Computed values

PBEsol gives Ba<sub>4</sub>ICl<sub>7</sub> [Pm] (remark: doubtful: it includes the strain energy of another functional's geometry) an enthalpy of mixing ΔH<sub>mix</sub> from the Pnma end members BaCl<sub>2</sub> and BaI<sub>2</sub> of -0.576 meV per atom.